Computed values

trirutile Ta2VO6, F atom occupying an O lattice site (site 2 of 2), 1 in 24
functional: HSE
remark: not the ground state
energy of substitution: 0.77 eV

Mg2NiCu3 (space group R-3m), Zn substituting for Mg, 1 in 8
functional: BLYP
N(E) within ~0.4 eV of E_F: 0.377 states/eV per atom

Al6As5Se (space group C2/m)
functional: GGA-PBEsol
N(E) within ~0.4 eV of E_F: 0.286 states/eV per atom

InSb2Se (space group R3m)
functional: LDA
remark: doubtful: it includes the strain energy of another functional's geometry
formation energy per atom: -0.16 eV/atom

Mg3LaY2Ag3 (space group Amm2)
functional: HSE
remark: doubtful: it includes the strain energy of another functional's geometry
mixing enthalpy with respect to P-62m MgLaAg and P-62m MgYAg: 4.759 meV/atom

YbAl2 (space group Fd-3m), Si substituting for Al, 1 in 16
functional: BEEF-vdW
remark: doubtful: it includes the strain energy of another functional's geometry
energy of substitution: -0.08 eV

La4As2SbBi (space group P2/m), Sr atom occupying a La lattice site (next to 3 As, 2 Bi and 1 Sb), 1 in 16
functional: r²SCAN
a-axis lattice constant: 7.822 Å
unit-cell parameter b: 4.508 Å
c lattice constant: 7.913 Å
average distance from the impurity site to the 6 nearest atoms: 3.268 Å
change in average atomic volume: 0.364 %

Mn10Ge3Si3 (space group P-62m), neutral Ge-on-Si antisite, 32-atom cell
functional: PBEsol+DMFT
maximum PM-phase persistent d-shell moment: 2.991 Bohr magnetons
largest equal-time local magnetic moment of any d shell: 3.280 Bohr magnetons

Ag3TeSe3F (space group R3m)
functional: r²SCAN
average electron effective mass: 0.37 m_0

LaFeCN (space group P4/nmm), (1 0 0) face, 7.2 Å film
functional: r²SCAN
surface energy γ: 1.80 J/m^2

MgTi5N6 (space group C2/m)
functional: r²SCAN
volume: 9.5 A^3/atom

Ir2Rh7 (space group P-31m), (11-20) face, 4.6 Å film
functional: GGA-PBEsol
remark: doubtful
N(E) within ~0.2 eV of E_F: 1.627 states/eV per atom

TiMoC2 (space group R-3m), Pb atom occupying a Mo lattice site, 1 in 7
functional: PET-OMAD-S (machine-learned potential)
energy of substitution: 6.06 eV

Hf2Fe3Sn (space group P6_3/mmc), (10-10) face, 8.8 Å film
functional: r2SCAN+SOC
remark: doubtful: it includes the strain energy of another functional's geometry
surface energy γ: 2.43 J/m^2

RuIn3, (100) film, about 10 Å thick, with Tl for the outermost In
functional: GGA-PBEsol
E_vac − E_F: 4.00 eV

CaSiN2 (space group I-42d), (110) surface, 7.4 Å film
functional: HSE
E_vac − E_CBM: 1.37 eV